Simulation summary

Compound & Space group & Case & Theory & Remark & Result \\
\hline
InLaS$_3$ & Pnma & S vacancy, 4c (0.35, 0.25, 0.51) & r²SCAN with HSE06 band edges & further charges may be stable & (0/+2) CTL above the VBM 1.44 eV; (0/+2) CTL below the CBM 0.35 eV \\
hexagonal lithium phosphide & P6$_3$/mmc & Cu interstitial defect & DD-RSH-CAM & - & (0/+1) CTL above the VBM 1.65 eV; donor ionization energy (0/+1) 0.04 eV \\
alpha-aluminum oxide & - & H interstitial defect neighboring C at the Al position & PBE0 & C_Al–H_i(-2) has rearranged away from the named sites & (-2/0) CTL above the VBM 6.05 eV \\
beta-gallium(III) oxide & C2/m & Ga vacancy neighboring In at the Ga position & PBE0 & In_Ga–v_Ga(+1) can rearrange into a lower defect; In_Ga–v_Ga can rearrange into a lower defect; the host may rearrange around In_Ga–v_Ga(+1) & (0/+1) CTL above the VBM 1.17 eV \\
Rb2PtCl6 & Fm-3m & antisite Rb on the Pt sublattice & DD-RSH-CAM & - & (+2/+3) CTL above the VBM 0.21 eV; (+2/+3) CTL below the CBM 4.67 eV; (+1/+2) CTL above the VBM 1.49 eV; (+1/+2) CTL below the CBM 3.39 eV \\
CuFSeSr & P4/nmm & Cr at the Cu position & r²SCAN with HSE06 band edges & - & (0/+1) CTL above the VBM 0.81 eV; donor ionization energy (0/+1) 1.67 eV \\
GeO$_6$Ta$_2$ & Cc & Ga at the Ge position & r²SCAN with HSE06 band edges & - & (0/+1) CTL above the VBM 1.59 eV; donor ionization energy (0/+1) 1.71 eV; acceptor ionization energy (-1/0) 1.73 eV; (-1/0) CTL below the CBM 1.57 eV \\
YScO3 & Ibca & O vacancy, site 16f at 0.12 0.11 0.16 & DD-RSH-CAM & further charges may be stable & (-2/-1) CTL above the VBM 6.65 eV; (-2/-1) CTL below the CBM 0.30 eV \\
wurtzite-derived beryllium silicon nitride & - & P at the Si position & DD-RSH-CAM & - & (-1/+1) CTL above the VBM 5.97 eV; (-1/+1) CTL below the CBM 1.54 eV; (-3/-1) CTL above the VBM 6.84 eV; (-3/-1) CTL below the CBM 0.67 eV \\
CdS$_4$Zn$_3$ & P-43m & H interstitial defect & DD-RSH-CAM & - & (-1/+1) CTL above the VBM 2.65 eV; (-1/+1) CTL below the CBM 0.96 eV \\
Al$_4$Ba$_6$O$_{15}$Sc$_2$ & P2/c & antisite Al on the Sc sublattice & r²SCAN with HSE06 band edges & further charges may be stable & (0/+1) CTL above the VBM 1.12 eV; donor ionization energy (0/+1) 4.25 eV; (-2/0) CTL above the VBM 5.04 eV; (-2/0) CTL below the CBM 0.33 eV \\
Al$_2$GaSb$_3$ & Cc & Sb vacancy, Wyckoff position 4a (0.12, 0.08, 0.37) & hybrid DFT (HSE06) & further charges may be stable & (+1/+3) CTL above the VBM 0.01 eV; (+1/+3) CTL below the CBM 1.57 eV; (-1/+1) CTL above the VBM 0.57 eV; (-1/+1) CTL below the CBM 1.01 eV; (-3/-1) CTL above the VBM 0.98 eV; (-3/-1) CTL below the CBM 0.60 eV \\